First-principles data

Within RPBE, an adsorbed In monomer at a type-B step (triangular microfacet) on Ir(111) is found to have a relative energy of the lower-edge step site (terrace = 0) of -0.581 eV.

Within HSE06 (relaxed in HSE06), a substitutional fluorine impurity (F_O) in amorphous Ga$_2$O$_3$ (3-fold O site, pre-defect bonds to Ga of 1.90/1.90/1.98 Å) (remark: a learned potential made the glass; not checked against measurements; one site in one model) is found to have a Fermi level, counted upwards from the conduction band minimum, at which the ion takes two electrons and parts into a neutral O vacancy and a distant ion (charge +1) of 0.07 eV.

An O atom (bonded to 3 In and 1 Ga; 3.12 Å from the defect) at an O vacancy holding one H (charge +1; as H on metal; the missing O was bonded to 2 In and 2 Zn; nearest metals Zn at 1.7 Å, Zn at 1.8 Å, In at 2.5 Å, In at 2.7 Å and Zn at 3.6 Å) in amorphous In-Ga-Zn oxide (In:Ga:Zn = 3:1:1) was studied in LAK on r2SCAN geometries (remark: such values missed their lab check; a learned potential made the glass), where its ¹⁷O quadrupole coupling C_Q (eQV_zz/h) equals 4.08 MHz.

Within binary-encounter-Bethe (BEB) theory on G0W0 levels//ωB97X-D3(BJ), gaseous Co(SiH3) (name: (silyl)cobalt) (remark: not checked against measurements) is found to have an electron-impact ionisation rate coefficient for Maxwellian electrons at kT = 2 eV of 5.4e-16 m³/s, an electron-impact ionisation rate coefficient for Maxwellian electrons at kT = 3 eV of 3.3e-15 m³/s, an electron-impact ionisation rate coefficient for Maxwellian electrons at kT = 5 eV of 1.7e-14 m³/s and an electron-impact ionisation rate coefficient for Maxwellian electrons at kT = 10 eV of 7.5e-14 m³/s.

Within DD-r2SCAN, a nearest-neighbor Sc$_{Si}$–B$_{Si}$ pair in 4H-SiC (most stable configuration of each charge state) (remark: not checked against measurements) is found to have an Ω$_{rel}$ for q = -1 with E$_F$ at the valence-band maximum of 2.6 Å3, a trace of the relaxation volume tensor for q = -1, E$_F$ at the CBM of 2.2 Å3, a sensitivity of the defect formation energy to biaxial tensile strain in the (001) plane, charge state -1, electron chemical potential at the VBM of -106 meV/%, a dE_f/dε for uniaxial stress ∥ [100] (ε > 0 in tension, q = -1, E$_F$ = E$_{VBM}$, min. over orientations) of -44 meV/% and a strain coefficient of the formation energy (tension positive) for uniaxial loading along [100] with free lateral relaxation, most positive over orientations, charge -1, Fermi level at E$_V$ of -38 meV/%.

a KNbO$_3$(001) thin-film capacitor (polar tetragonal P4mm phase) with Ru-terminated RuAl(001) electrodes at zero bias (short circuit) (16 cation planes thick, ending in NbO$_2$ below and KO above, CsCl-type RuAl strained to fit the film, abrupt single-domain model, polarized toward the top interface) was studied in LDA on r2SCAN+rVV10 geometries (remark: the same calculation in HSE06 missed its lab check; the electrode is strained by up to 5.8%; sensitive to the k-mesh; carriers spilled into the film in r2SCAN+rVV10, so barriers and fields reflect a pinned band edge, not the interface), where its Φ$_n$ (P pointing away from the interface) equals 0.30 eV, its electron Schottky barrier height with polarization pointing toward the interface equals -0.31 eV, its p-type SBH (polarization away from the interface) equals 1.21 eV and its hole barrier height for polarization directed toward the interface equals 1.83 eV.

An O atom (bonded to 2 In and 2 Zn; 2.64 Å from the defect) at an O vacancy (charge +2; the missing O was bonded to 2 In, 1 Ga and 1 Zn; nearest metals In at 2.1 Å, Zn at 2.3 Å, Ga at 2.5 Å, In at 2.7 Å and In at 3.4 Å) in amorphous oxide with a metal composition of In:Ga:Zn = 4:2:3 was studied in HSE06 on r2SCAN geometries (remark: such values missed their lab check; a learned potential made the glass), where its ¹⁷O quadrupole coupling C_Q (eQV_zz/h) equals 3.37 MHz.

The band of the O-H stretch of OH bonded to Si (one mode per cell) at the reacting site after the step Ge-O-H* + HfCl4 → Ge-O-HfCl3* + HCl (earlier: GeCl4 binds at O-H and loses Cl as HCl, then H2O replaces the grafted group's Cl with OH, releasing HCl (three times)) on hydroxylated α-cristobalite SiO$_2$(101) (single silanols, 4.9 OH/nm²) (cell area 1.6 nm²) was studied in r2SCAN+rVV10 (remark: not checked against measurements; the product may have lower forms), where its IR intensity per cell with the field normal to the surface equals 7.3 km/mol.

Within r2SCAN ΔSCF on r2SCAN+rVV10 geometries, a Cl atom (bonded to 3 Rh of the surface; one of 2 alike) of the adsorbed product of the step WCl4* → WCl3* + Cl* (earlier: WCl5 dissociates at its bond to Cl) on pristine rhodium (111) substrate (adsorption density 1.01 nm⁻²) (remark: not checked against measurements; the product may have lower forms) is found to have a ΔBE(Cl 2p3/2) vs. Cl bonded to H in HCl(g) (adsorbate-free surface work function Φ added) of -3.72 eV, a Cl 2p3/2 BE shift, initial-state part (adsorbate-free surface WF added, reference: Cl bonded to H in gas-phase HCl) of 0.95 eV and an electronic relaxation part of the work-function-corrected chlorine 2p3/2 XPS shift vs. Cl attached to H in HCl vapour (Φ of the adsorbate-free surface added) of -4.67 eV.

Within r2SCAN meta-GGA, an O atom (bonded to 2 Ga and 1 Zn; 2.66 Å from the defect) at an O vacancy holding one H (charge +1; as H on metal; the missing O was bonded to 3 Ga; nearest metals Ga at 1.9 Å, Ga at 2.0 Å, Ga at 2.3 Å, Ga at 3.4 Å and Ga at 3.4 Å) in amorphous Ga-Zn mixed oxide with a molar Ga-to-Zn ratio of 5:1 (remark: such values missed their lab check; a learned potential made the glass) is found to have a ¹⁷O quadrupole coupling C_Q (eQV_zz/h) of 5.73 MHz and a quadrupolar asymmetry parameter η$_Q$ of 0.45.

gaseous SeHF (name: fluorohydridoselenium) was studied in binary-encounter-Bethe (BEB) theory on G0W0 levels//ωB97X-D3(BJ) (remark: this method missed its lab check), where its peak electron-impact TICS equals 5.44 Å².

Within HSE06-D3(BJ)//r2SCAN+rVV10 with a ωB97M-V cluster correction, the etch step (*Si)2(*SiCl)SiCl + Cl(g) → (*Si)(*SiCl)SiCl2 + *Si• (Cl• breaking the Si-Si back bond) on Si(100)-(2×1) surface with every surface dimer terminated by one Cl per atom (1.18 nm² surface cell) (remark: not checked against measurements; without the halogen atom's spin-orbit coupling) is found to have a ΔE$_{ads}$ before reaction (negative if bound) of -0.11 eV and a ΔE$_{rxn}$ (separated reactants → product) of -1.34 eV.

Within r2SCAN on r2SCAN+rVV10 geometries, the reaction P=O + H2 → P(H)-OH of one molecule with one P=O bond in borophosphosilicate glass with three B and two P to 14 Si (modelled as Si28B6P4O75) (at the bond with the lowest transition state found) (remark: barely checked against measurements; the glass is a bond-switching model; probably about 0.2 eV too low, to judge by coupled cluster on molecules) is found to have a ΔE‡ relative to the molecule's lowest minimum beside the bond of 1.24 eV.

substitutional Mn (Si site) at the (011) twin boundary of NiSi in the MnP structure (boundary loaded with 3.01 solute atoms per nm²) was studied in PBEsol + Landauer transport (remark: the same calculation in r2SCAN missed its lab check on pure metals' clean boundaries; the solute hardly binds there; the solute's site lies off the boundary plane; the solute changed the boundary's structure; what a magnetic solute adds depends strongly on the functional; may not be converged), where its solute-induced increase in specific grain boundary resistance equals 0.47 fΩ m², its AR equals 2.25 fΩ m², its ⟨R⟩, average electron reflection probability equals 56.2 % and its ballistic Landauer conductance per unit area equals 0.2498 ×10¹⁵ S/m².

The reaction O-AlEt2* + H2O → O-AlEt(OH)* + C2H6 (co-reactant's ligand exchange; following O-H* + AlEt3 → O-AlEt2* + C2H6; the grafted Al is bonded to one O and one OH of the surface) on hydroxylated HfO$_2$($\bar{1}$11) of the monoclinic phase, with 2.3 terminal and 2.3 bridging OH groups per nm² (1.31 nm² supercell) was studied in transition-state theory on RPBE//r2SCAN+rVV10 (remark: r2SCAN+rVV10 missed its lab check on barriers; a higher saddle may lie on the way; the barrier may be largely the molecule's release from another site), where its log10(r/s⁻¹) per free site from the gas at 1 Torr and 300 °C equals 2.3, its log10(r/s⁻¹) per free site from the gas at 1 Torr and 400 °C equals 2.2, its log10 k for the surface reaction of the adsorbed reactant (k in s⁻¹, 100 °C) equals 4.0, its log10 k for the surface reaction of the adsorbed reactant (k in s⁻¹, 200 °C) equals 5.9, its log10 k for the surface reaction of the adsorbed reactant (k in s⁻¹, 300 °C) equals 7.1 and its log10 k for the surface reaction of the adsorbed reactant (k in s⁻¹, 400 °C) equals 7.9.

the gas-phase protolysis SiCl4 + CH3SH → SiCl3SCH3 + HCl was studied in r2SCAN-D4//ωB97X-D3(BJ), where its Δ$_r$H(298 K) equals 23.7 kJ/mol.